DFT results

NaTa<sub>0.25</sub>Nb<sub>0.75</sub>O<sub>3</sub>–AgTaO<sub>3</sub> heterointerface, (001) orientation, at the in-plane lattice constant of AgTaO<sub>3</sub>; a dielectric-dependent hybrid+SOC; VBM of the first layer relative to the second layer -0.658 eV; computed band gap E<sub>g</sub> of the first layer 3.499 eV; computed band gap E<sub>g</sub> of the second layer 3.324 eV
TmIn<sub>3</sub>(100) [Pm-3m]/NbO<sub>2</sub>(101) [I4<sub>1</sub>/a] stack; r2SCAN+rVV10; shortest distance across the interface 2.10 Å; interface dipole (ID) 0.07 eV
Zn0.125Mg0.875Se0.875Te0.125/Hg0.125Zn0.5Cd0.375Se on InP(001); HSE06+SOC; CBM of the second layer relative to the first layer -0.994 eV; VBM of the first layer relative to the second layer -0.415 eV; computed band gap E<sub>g</sub> of the first layer 2.897 eV; computed band gap E<sub>g</sub> of the second layer 1.488 eV
P42/mnm CoGa3(100) on F-43m AlAs(100); r2SCAN+rVV10; shortest distance across the interface 2.33 Å; interface dipole (ID) -0.30 eV
LaCuOSe(102) [P4/nmm] on a GaP(100) [F-43m] substrate; r2SCAN+rVV10 with HSE06 band edges; VBM of the film relative to the substrate -0.21 eV; CBM of the film relative to the substrate 0.20 eV
crystalline Pt<sub>3</sub>Ni gate electrode on HfSiO<sub>4</sub>; r2SCAN with HSE06 band edges (remark: a learned potential made the glass; doubtful); p-type SBH 3.358 eV
amorphous Hf1O1.71N0.19 on GaN; dielectric-dependent PBE0 (remark: a learned potential made the glass); computed insulator band gap 5.296 eV
VH<sub>2</sub>(111) [Fm-3m]/PtSe<sub>2</sub>(0001) [P-3m1] stack; r2SCAN+rVV10; work of separation W<sub>sep</sub> 0.36 J/m²; shortest distance across the interface 2.36 Å; CPD -0.38 eV